r2SCAN+D4 run on AgTe2 (space group P-3m1, #164) finished: calculated density = 7.64 g/cm^3, energy relative to the most stable decomposition products = 65 meV/atom, density of states at the Fermi energy = 0.48 per eV per atom
r²SCAN run on D03 Fe3Co, (210) slab finished: E_surf = 2.8 J m-2
r²SCAN run on Cs8ZnIn10 (space group P4/nnc, #126) finished: r2SCAN-calculated ε_inf = 9.93
HSE run on MgAs2Te2Se2 (space group R-3m) finished: theoretical band-gap energy = 1.0 eV